First-principles data

Within r2SCAN, the point defect S_O (next to 2 Te) in calcium tellurate in Pbcn (1 out of 32) (remark: doubtful: the cell isn't fully relaxed) is found to have a ΔE_sub of 3.12 eV.
a (0 0 1)-oriented NiFe₂Se₄ surface in C2/m (10.4 Å thick film) was studied in PBEsol, where its E_surf equals 1.31 J m⁻².
Within LDA, a neutral Ga vacancy (site 3 of 3) in InGa2As3 in Pmm2 (24-atom cell, from the pure elements) (remark: doubtful: it includes the strain energy of another functional's geometry) is found to have a defect formation enthalpy ΔHf of 3.19 eV.
CdMg₃Zn₂Te₆ in Cm was studied in r2SCAN, where its effective mass of electrons equals 0.17 m_e.